Calculated properties

cubic (zinc-blende) ZnS(110) with H2S adsorbed two-thirds molecularly and one-third dissociatively as SH and H, at one molecule per surface Zn site, band of the symmetric Si-C stretch of CH3 bonded to Si (one mode per cell) at the reacting site after the step S-H* + SiMe3(NMe2) → S-SiMe3* + HNMe2, 1.2 nm² surface cell by rev-vdW-DF2 (remark: the product may have lower forms) → average length of the stretching bonds 1.870 Å
Nb4N3 (space group I4/mmm), Zr in solid solution, Δμ_i ≤ 0 and vacancy E_f ≥ 0 as the only bounds on the rich limits, no limits from other compounds by PBEsol on r2SCAN geometries (remark: the same calculation in r2SCAN missed its lab check) → activation energy for Nb-vacancy-mediated diffusion at equilibrium under Nb-rich conditions, referenced to the most stable site 6.03 eV, Q (V_Nb mechanism, equilibrium, N-rich, from the most stable site) 3.99 eV
ordered Hf0.5Zr0.5O2 (space group Pc), N(O)–F(O) pair, polar orthorhombic phase, Hf and Zr in alternate (001) planes, charge +1, spin 1/2, on the O site with 1 Hf and 2 Zr at a mean 2.11 Å and the O site with 2 Hf and 1 Zr at a mean 2.11 Å, about C1 symmetry, nucleus: O with 2 Zr at 2.03 to 2.14 Å and 1 Hf at 2.14 Å, 2.82 Å from the atom with the most spin by HSE06 (remark: this charge is never the stable one) → PAW-sphere p spin population of the atom 0.019 electrons
Mo3Si (space group Pm-3n), Na on Mo's site, rich limits set by the pure elements or spontaneous vacancies, ignoring other compounds by r2SCAN (remark: not checked against measurements) → Na impurity formation energy in the Mo-rich limit, referenced to bulk Na 3.36 eV, Na impurity formation energy in the Si-rich limit, referenced to bulk Na 2.92 eV
nickel thermal ALD on the Ni(111) surface by alternating Ni(CH2CHCH2)2 and N2O pulses, doses: 10 Pa for 2 s then 100 Pa for 10 s, with 5 s purges by a mean-field microkinetic model on r2SCAN+rVV10//rev-vdW-DF2 (worse than guessing on published processes) (remark: this model missed its lab check; the model has no sink for the precursor's carbon, so any that stays limits growth; no growth of Ni, with solid C favoured; that may be false, as this functional puts deposition too far uphill) → net Ni growth per cycle at 100 °C 0.00 atoms/nm²
monoclinic zirconia, H(i)–C(O) pair, charge +3, on the O site with 3 Zr at 2.05 to 2.16 Å, atom: C with 1 H at 1.09 Å, 2 O at 1.44 to 1.46 Å and 3 Zr at 2.24 to 2.77 Å, part of the defect by HSE06 ΔSCF on r2SCAN geometries (remark: such values missed their lab check) → C 1s XPS chemical shift vs. interstitial C (q = +4) -5.60 eV
RuCp2 adsorbed on bare Si0.5Ge0.5(100), with buckled dimers (p(2×2)), intact molecule, surface coverage 0.82 nm^-2 by r2SCAN+rVV10 (remark: partly dissociated, with a bond stretched by over 18%; one random arrangement of the alloy; some Bader basins are ill defined) → sum of the net atomic Bader charges over the adsorbate -0.91 e
one Se atom on free-standing monolayer h-BN with a mono-H-terminated tetravacancy (one N and its three neighbours removed, 6 terminated rim atoms) by RPBE-D3(0) on r2SCAN+rVV10 geometries (remark: barely checked against measurements) → E_ads at the preferred site (vs. isolated atom, > 0 if bound) 0.68 eV, energy of the most stable site referenced to the pristine-sheet adatom -0.27 eV
silicon carbide (SiC) (space group F-43m), O substituting for C at an undissociated screw dislocation, Burgers vector 1/2⟨110⟩, line along ⟨110⟩, core structure: glide set, reconstructed with a double period, one defect per 12.3 Å of line by r2SCAN → d_NN(O) at the dislocation core, q = +2 1.75 Å, net atomic charge of O at the dislocation core from Löwdin population analysis, charge state +2 -0.72 e, core-centre distance of the minimum-energy site, charge +2 0.6 Å, excess Voronoi cell volume in the defect-free core at its preferred segregation site (charge state +2) -5.6 %
H2O2/F⁻ oxidation of the Si-Si bond in the silicon cluster model SiHF2-SiH3, in water, 3 extra explicit H2O, preassociated etchant at 1 mol/L, multistep oxidation by PBE0-D3(BJ)/SMD//B3LYP-D4 (remark: this method missed its lab check) → Δ‡G at 25 °C (greatest increase from the reactants or any preceding local minimum, counting those off the path) 46.1 kJ/mol, lg(k/s⁻¹) per bond from Eyring theory at 25 °C and c(preassociated etchant) = 1 mol/L 4.7
wurtzite BeO (space group P63mc), Mo migration by the interstitial mechanism, path: the lowest for long-range travel within one plane, charge +2 by PBEsol (remark: the supercell may bias an open shell's anisotropy; not checked against measurements) → lowest eigenvalue of the saddle-point elastic dipole tensor relative to the orientation-averaged ground state (positive for lattice expansion) -6.7 eV, intermediate principal value of the saddle-point elastic dipole tensor relative to the orientation-averaged ground state (positive = expansive) -4.0 eV, highest principal value of the activation elastic dipole tensor (saddle point minus orientation-averaged ground state, positive for expansion) 7.3 eV
hexagonal SiC (4H, P6₃mc) with 1.3×10²¹ Tl atoms/cm³ occupying 2.78% of the Si positions, r2SCAN cell dimensions of the dopant-free crystal, periodic neutral dopants, h site 4-fold coordinated by C, local point group 3m, spin-orbit effects excluded by LAK on r2SCAN geometries (remark: not checked against measurements; another form is close in energy, and other methods may prefer it) → E_C(doped) − E_C(undoped) with the host cores aligned 0.101 eV, spectral weight P_Km(k) of the conduction band edge state 95 %, Tl contribution to the conduction band minimum 1.4 %, exchange splitting of the conduction band minimum (minority minus majority spin) 0.008 eV